DFT results

an isolated pair of neutral Na and Zr atoms (lowest electronic state found, relative to the separate atoms) was studied in scalar-relativistic r²SCAN (remark: not checked against measurements; r2SCAN's free Zr atom has a configuration that isn't the lowest in CCSD(T)), where its interatomic potential at 0.8 Å equals 184.5 eV, its interatomic potential at 0.9 Å equals 121.1 eV, its interatomic potential at 1 Å equals 82.78 eV, its interatomic potential at 1.1 Å equals 57.55 eV, its interatomic potential at 1.2 Å equals 39.67 eV and its interatomic potential at 1.3 Å equals 27.19 eV.